Computed values

Within HSE06 on r²SCAN geometries, an O atom (of a hydroxyl; neighbours Zn at 2.02 Å (which has 4 O), Zn at 2.12 Å (4 O), In at 2.15 Å (5 O); H at 0.978 Å; 0.98 Å from the defect) at interstitial H (charge +1; as a hydroxyl; nearest metals Zn at 2.3 Å, Zn at 2.4 Å, In at 2.6 Å, Zn at 2.7 Å and Ga at 2.9 Å) in amorphous InGaZnO4 of low density (4.75 g/cm³) (remark: such values missed their lab check; a learned potential made the glass) is found to have a quadrupole coupling C_Q of ¹⁷O of -5.71 MHz and a field-gradient asymmetry η of 0.72.